Within rev-vdW-DF2, the band of the O-H stretch of weakly hydrogen-bonded OH bonded to Si (the higher in wavenumber of 2 such; 2 modes per cell) at the reacting site before the step O-H* + BCl3 → O-BCl2* + HCl on α-cristobalite SiO2(101) slab bearing 4.9 single silanols (≡Si-OH) per square nanometer of surface (1.6 nm² cell) is found to have a mean bond length ⟨r⟩ of the stretching bonds of 0.976 Å. The band of the antisymmetric Sn-O stretch of O bonded to Mo and three Sn (the higher in wavenumber of 2 such; one mode per cell) at the reacting site after the step MoO2Cl2 → MoO2Cl* + Cl* on bare rutile SnO2(110) (1.3 nm² cell) was studied in rev-vdW-DF2 (remark: the product may have lower forms), where its mean bond length ⟨r⟩ of the stretching bonds equals 2.111 Å. The band of the Zn-O stretch of OH bonded to Zn (one mode per cell) at the reacting site after the step O-H* + HfCl4 → O-HfCl3* + HCl on hydroxylated (0001)-oriented wurtzite ZnO surface with 5.6 × 10¹⁴ bridging OH/cm² (1.1 nm² cell) was studied in r2SCAN+rVV10 (remark: the slab has an unscreened polarization field; the product may have lower forms), where its mean bond length ⟨r⟩ of the stretching bonds equals 1.917 Å and its Cartesian force constant of the bonded pair projected onto the bond axis equals 9.4 eV/Å². Within r2SCAN+rVV10, the band of the antisymmetric C-F stretch of CF bonded to C and two F (the higher in wavenumber of 2 such; one mode per cell) at the reacting site after the step OH* + CF3COOH → O2CCF3* + H2O on hydroxylated monoclinic HfO2(-111), with 2.3 terminal OH and 2.3 bridging OH per nm² (1.3 nm² cell) (remark: the product may have lower forms) is found to have a mean bond length ⟨r⟩ of the stretching bonds of 1.330 Å, a Cartesian force constant of the bonded pair projected onto the bond axis of 26.5 eV/Å² and a relative contribution of the named vibration to the band of 78 %. Within rev-vdW-DF2, the band of the antisymmetric C-H stretch of CH3 bonded to Ga and Mo (one mode per cell) at the reacting site after the step GaMe3 → GaMe2* + Me* on Mo(110) with no preadsorbed species (1.1 nm² cell) (remark: the product may have lower forms) is found to have a mean bond length ⟨r⟩ of the stretching bonds of 1.102 Å. The band of the antisymmetric Si-N stretch of N bonded to Hf and two Si (one mode per cell) at the reacting site before the step N-H* + N-Hf(NH2)3* → (N)2Hf(NH2)2* + NH3 (earlier: HfCl4 binds at N-H and loses Cl as HCl, then NH3 replaces the grafted group's Cl with NH2, releasing HCl (three times)) on β-phase Si3N4 (0001) surface with areal densities of 6.0 NH2/nm² and 6.0 NH/nm² (1.5 nm² cell) was studied in GGA-PBEsol, where its mean bond length ⟨r⟩ of the stretching bonds equals 1.704 Å. Within rev-vdW-DF2, the band of the Si-H stretch of SiH bonded to Ge and two Si (one mode per cell) at the reacting site after the step AsH3(g) → AsH2* + H* (at two bonded surface atoms (bare Ge and bare Ge)) on otherwise H-terminated Si(110) (1.3 nm² cell) (remark: the product may have lower forms) is found to have a mean bond length ⟨r⟩ of the stretching bonds of 1.507 Å. Within GGA-PBEsol, the band of the O-C stretch of CH3 bonded to O (one mode per cell) at the reacting site before the step OMe* → H2C=O* + H* (earlier: OMe is adsorbed alone) on Ru(0001) with no preadsorbed species (1.0 nm² cell) is found to have a mean bond length ⟨r⟩ of the stretching bonds of 1.430 Å. The band of the In-O stretch of OH bonded to Al and In (mixed with the bend of OH bonded to Al and In; the higher in wavenumber of 2 such; one mode per cell) at the reacting site before the step O-H* + O-AlMe2* → (O)2AlMe* + CH4 (earlier: AlMe3 monomer binds at O-H and loses Me as CH4) on amorphous InGaZnO4 with 6.9 OH/nm² (1.2 nm² cell) was studied in rev-vdW-DF2 (remark: one small patch, and a learned potential made the glass), where its mean bond length ⟨r⟩ of the stretching bonds equals 2.200 Å. Within rev-vdW-DF2, the band of the antisymmetric Ir-O stretch of O bonded to three Ir (2 modes per cell) at the reacting site after the step RuO4 → RuO3* + O* on bare Ir(111) (1.0 nm² cell) (remark: the product may have lower forms) is found to have a mean bond length ⟨r⟩ of the stretching bonds of 2.059 Å. Within r2SCAN+rVV10, the band of the antisymmetric C-H stretch of CH3 bonded to Si (the 2nd highest in wavenumber of 3 such; 2 modes per cell) at the reacting site after the step SiMe3(NMe2) → SiMe3* + NMe2* on bare GaN(10-10) (1.0 nm² cell) (remark: the product may have lower forms) is found to have a mean bond length ⟨r⟩ of the stretching bonds of 1.094 Å and a Cartesian force constant of the bonded pair projected onto the bond axis of 30.0 eV/Å². Within GGA-PBEsol, the band of the C-H stretch of CH2 bonded to two C (the lower in wavenumber of 2 such; one mode per cell) at the reacting site after the step Ru(chd)(CO)3 → Ru(chd)(CO)2* + CO (chd = 1,3-cyclohexadiene) on OH-terminated α-Al2O3(0001) with 15.3 bridging OH nm⁻² (1.4 nm² cell) (remark: the product may have lower forms) is found to have a mean bond length ⟨r⟩ of the stretching bonds of 1.108 Å.